Compound & Symmetry & Case & Method & Remark & Result \\
\hline
fluorinated α-Al2O3(0001), with 15.3 bridging F per nm², then modified (O replaced by 2 F: 0.7 per nm²) & - & recoil ejection of O from the surface, kick along the outward normal to the O atom, which has 3 O-Al bonds to the surface and lies 4.54 Å below the highest atom, 1.37 nm² cell at 0 K & r²SCAN & not checked against measurements & frozen-atom removal energy (to take neutral O far away with every atom frozen) 10.27 eV \\
amorphous oxide with a metal composition of In:Ga:Zn = 5:1:6 & - & H atom (of a hydroxyl; nearest O at 0.979 and 1.76 Å; its O has Zn at 1.98 Å (which has 4 O), Zn at 2.15 Å (4 O), In at 2.16 Å (5 O)) at interstitial H (charge -1; as a hydroxyl; nearest metals Zn at 2.3 Å, Zn at 2.4 Å, Zn at 2.5 Å, In at 2.9 Å and Zn at 2.9 Å) & LAK on r2SCAN geometries & such values missed their lab check, which had only other elements; a learned potential made the glass; it may ionize in a larger cell; metals trap two of the electrons, and in HSE06 such forms are almost never as stable as charge +1; includes a lasting rearrangement of the glass & quadrupole coupling C_Q of ²H 0.250 MHz; field-gradient asymmetry η 0.03 \\
TiSi$_2$ (titanium disilicide) & Fddd & Hf randomly substituted for Ti, 6.2 per 100 lattice sites, or 19% of the Ti sites, atoms at rest, averaged over directions & LDA + Kubo-Greenwood on PBEsol geometries & over 15% unsure, as the sampled cells differ; the extrapolation to zero broadening is over 20% unsure; unreliable and perhaps mostly an artifact, as the method gives even the perfect crystal a sizable resistivity & residual resistivity 3.6 μΩ cm; residual resistivity per defect concentration 0.58 μΩ cm per % of sites \\
the second transition state in the aqueous cleavage of the Si-N bond of Si(OH)2F-NHSiH3 (a cluster model of silicon nitride) by H3PO4 with H3O⁺ & - & 3 further explicit waters, etchant at 1 mol/L, its parts already together, associative path; at this point: Si-N breaks and 2 H transfers & B3LYP-D4/C-PCM & - & Si-N distance (bond to the leaving group) 2.506 Å; magnitude of the imaginary frequency 141 cm-1 \\
bixbyite yttrium(III) oxide & - & calcium–zirconium complex ($\mathrm{Ca_{Y}}$–$\mathrm{Zr_{Y}}$), charge -1, spin 1/2, on the Y site with 6 O at a mean 2.28 Å and the Y site with 6 O at a mean 2.28 Å, about C1 symmetry, nucleus: O with 1 Zr at 2.15 Å and 3 Y at 2.24 to 2.34 Å, 2.15 Å from the atom with the most spin & PBEsol on HSE06 geometries & - & isotropic ¹⁷O hyperfine coupling a -10.8 MHz; axial ¹⁷O hyperfine coupling b (A∥ = a + 2b) -4.25 MHz; quadrupole coupling eQVzz/h of ¹⁷O -0.92 MHz; net spin on the atom (in its Voronoi cell) 0.071 electrons \\
aminated m-HfO$_2$(001) (3.8 μ-NH$_2$ nm⁻², 3.8 μ-OH nm⁻²) & - & surface Hf atom (bonded to 5 O and N, and to O of the adsorbate; 1.1 Å below the adsorbate-free surface's top heavy atom) beside intact adsorbed O3, coverage 0.95 per nm² & r2SCAN on r2SCAN+rVV10 geometries & the surface is metastable, as it has a lower form; at best metastable, as a reacted form is lower; a bond of the surface opens & Bader charge of Hf (ground state) 2.60 e; Bader charge of Hf (with the core hole, counting its charge) 2.72 e \\
the reaction Ru(EtCp)(dmpd)* + O* → Ru(cyclo[C(CH2CH3)CCHCHCH])(dmpd)* + OH* on Ru(10-15) & - & dmpd: 2,4-dimethylpentadienyl & harmonic transition-state theory on optB88-vdW//rev-vdW-DF2 & the same calculation in rev-vdW-DF2 missed its lab check on barriers; an adsorbate's ring lies on the surface, and has nearly left its metal; the barrier may be far too high, as the path may not begin at the reactant's lowest pose & log10 of the backward rate constant in s⁻¹ (300 °C, per site at unit coverages) -8.4 \\
bare Cu(100) & - & surface Cu atom (bonded to 8 Cu, and to Ru of the adsorbate; level with the adsorbate-free surface's top heavy atom; one of 3 alike) beside intact adsorbed Ru(EtCp)2, coverage 0.99 per nm² & r2SCAN on r2SCAN+rVV10 geometries & partly dissociated, with a bond stretched by over 18% & Bader charge of Cu (ground state) 0.05 e; Bader charge of Cu (with the core hole, counting its charge) 0.55 e \\
gas-phase dissociation Mn(EtCp)(OH)⁺ → Mn(EtCp)⁺ + OH & - & - & ωB97M-V//ωB97X-D3(BJ) & not checked against measurements & dissociation energy at 0 K 3.28 eV \\
(111) surface of platinum with 25% of its fcc hollows occupied by oxygen in a 2×2 superstructure & - & C atom (in CO; bonded to O, and to Pt of the surface) of the adsorbed product of the step Ru(dmbd)(CO)3 → Ru(dmbd)(CO)2* + CO* (dmbd = 2,3-dimethylbutadiene), coverage 0.94 per nm² & r2SCAN ΔSCF on r2SCAN+rVV10 geometries & its lab check passed, but had no case like this; the program warned about the relaxation's electronic state; the product may have lower forms & core-level C 1s binding energy (from the Fermi level, calibrated to one measured line) 286.68 eV \\
initially clean asymmetric-dimer Ge(100)-p(2×2) with F added to a coverage of 3.1 × 10¹⁴ atoms/cm² & - & recoil ejection of GeF from the surface, kick along the outward normal to the group GeF as a whole, which has 3 Ge-Ge bonds to the surface and whose Ge lies 1.67 Å below the highest atom, 1.28 nm² cell at 0 K, one trajectory after a recoil of 5.666 eV & r2SCAN molecular dynamics & - & kinetic energy of the GeF along the normal (at 174.07 fs) 0.66 eV; kinetic energy of the GeF along the normal (at 219.84 fs) 0.48 eV \\
Ti segregated at the Σ5 (310)[001] symmetric tilt grain boundary in fcc Al & - & substituting for Al 4.3 Å from the boundary plane, one solute atom per 1.01 nm² & r²SCAN & this method missed its lab check; may depend on the cell's size & segregation energy from a substitutional site in bulk Al (negative if bound) -0.12 eV \\